Calculated properties

formula  case  theory  remark  result
4H-carborundum  Si-site Sc (Sc_Si), 4H polytype, quasicubic silicon site, -1 charge state  HSE  from a small supercell, whose images affect the defect strongly  scandium–carbon distance for the 3 closest carbon neighbors 2.08 Å; Sc–C stretching force constant for the 3 nearest C neighbors 11.8 eV/Å²; d(Sc–C) for the 4th nearest C atom 2.13 Å; Sc–C stretching force constant for the 4th nearest C atom 9.8 eV/Å²
cubic diamond (carbon)  substitutional Sc atom (Sc_C), charge state -1  r²SCAN  -  scandium–carbon distance for the 4 closest carbon neighbors 1.90 Å; Sc–C stretching force constant for the 4 nearest C neighbors 27.8 eV/Å²